Crystal & Case & Functional & Remark & Result \\
\hline
aqueous [MoO(NH2OH)(OH)3] & distorted square pyramidal, doublet, ligand bound by 1 O on N, protonated at amine N; ligand, in any protonation state: hydroxylamine & B3LYP-D4/C-PCM with no outer waters & - & length of the O–H bond to the most positive H atom 0.970 Å; zero point energy E$_{ZP}$ 227.7 kJ mol⁻¹; CN(Mo) 5 \\
[MoO$_{2}$(C$_{6}$H$_{6}$O$_{7}$)(OH)]− in water & distorted octahedral, singlet, ligand bound by 1 alcohol O and 2 carboxyl O, protonated at carboxyl O ×2; ligand, in any protonation state: citrate & B3LYP-D4/C-PCM with no outer waters & - & length of the O–H bond to the most positive H atom 0.978 Å; zero point energy E$_{ZP}$ 394.0 kJ mol⁻¹; CN(Mo) 6 \\
aqueous [Pd(NH$_{3}$)$_{3}$(H$_{2}$O)]²⁺ ion & square planar, singlet & B3LYP-D4/C-PCM with no outer waters & - & length of the O–H bond to the most positive H atom 0.974 Å; zero point energy E$_{ZP}$ 375.6 kJ mol⁻¹; CN(Pd) 4 \\
Co(H$_{2}$O$_{2}$)(O$_{2}$)(H$_{2}$O)$_{4}$⁺ (aq) & octahedral, quintet, ligand bound by 1 O and 1 OH, protonated at O and coordinated O; ligand, in any protonation state: peroxide & B3LYP-D4/C-PCM with no outer waters & a ligand is largely a radical, so the oxidation state is only formal & length of the O–H bond to the most positive H atom 0.972 Å; zero point energy E$_{ZP}$ 347.0 kJ mol⁻¹; CN(Co) 6 \\
aqueous [In(C2H2O2S)(H2O)4]⁺ & distorted octahedral, singlet, ligand bound by 1 carboxyl O and 1 thiol S; ligand, in any protonation state: thioglycolate & B3LYP-D4/C-PCM with no outer waters & - & length of the O–H bond to the most positive H atom 0.973 Å; zero point energy E$_{ZP}$ 367.7 kJ mol⁻¹; CN(In) 6 \\
aqueous [Zr(C3H6NO2)(OH)3(H2O)] & distorted octahedral, singlet, ligand bound by 1 amine N and 1 carboxyl O; ligand, in any protonation state: L-alaninate & B3LYP-D4/C-PCM with no outer waters & - & length of the O–H bond to the most positive H atom 0.971 Å; zero point energy E$_{ZP}$ 413.0 kJ mol⁻¹; CN(Zr) 6 \\
neutral complex [Co(SO$_{3}$)(H$_{2}$O)$_{5}$] in water & octahedral, quartet, ligand bound by 1 O; ligand, in any protonation state: sulfite & B3LYP-D4/C-PCM with no outer waters & - & length of the O–H bond to the most positive H atom 0.971 Å; zero point energy E$_{ZP}$ 351.9 kJ mol⁻¹; CN(Co) 6 \\
aqueous [Zr(C2H4NO2)(OH)3(H2O)] & distorted octahedral, singlet, ligand bound by 1 O on N and 1 carbonyl O, protonated at amide N; ligand, in any protonation state: acetohydroxamate & B3LYP-D4/C-PCM with no outer waters & - & length of the O–H bond to the most positive H atom 0.971 Å; zero point energy E$_{ZP}$ 334.1 kJ mol⁻¹; CN(Zr) 6 \\
aqueous [Mo(OH)(H$_{2}$O)$_{5}$]²⁺ ion & octahedral, quartet & B3LYP-D4/C-PCM with no outer waters & - & length of the O–H bond to the most positive H atom 0.973 Å; zero point energy E$_{ZP}$ 357.2 kJ mol⁻¹; CN(Mo) 6 \\
aqueous [MoO2(C4H4O6)(OH)(H2O)]⁻ & distorted octahedral, singlet, ligand bound by 1 alcohol O and 1 carboxyl O, protonated at alcohol O and carboxyl O; ligand, in any protonation state: L-tartrate & B3LYP-D4/C-PCM with no outer waters & - & length of the O–H bond to the most positive H atom 0.983 Å; zero point energy E$_{ZP}$ 360.4 kJ mol⁻¹; CN(Mo) 6 \\
aqueous [Au(NH3)3(OH)]²⁺ & square planar, singlet & B3LYP-D4/C-PCM with no outer waters & - & length of the O–H bond to the most positive H atom 0.973 Å; zero point energy E$_{ZP}$ 346.2 kJ mol⁻¹; CN(Au) 4 \\
[CrOF$_{4}$(OH)]− in water & octahedral, singlet & B3LYP-D4/C-PCM with no outer waters & - & length of the O–H bond to the most positive H atom 0.981 Å; zero point energy E$_{ZP}$ 67.0 kJ mol⁻¹; CN(Cr) 6 \\